First-principles data

Compound	Symmetry	Functional	Distance to the next valence band [eV]
Pb2PtF8	C2/m	r2SCAN	0.23
orthorhombic As6Ca5Si2	Pbam, No. 55	r2SCAN	0.00
tetragonal argentic fluoride	I4/mcm, No. 140	r2SCAN	0.00
tetragonal Bi2Cl7Se2	P4/n, No. 85	r2SCAN+rVV10	0.00
orthorhombic Cl2IO2Tl	Cmcm, No. 63	r2SCAN+rVV10	0.08
SrNb2V2O11	Cm	r2SCAN	0.07
CuMg2GaS4	I-42m	r2SCAN	0.00
syngenite K2Ca(SO4)2·H2O	-	r2SCAN	0.00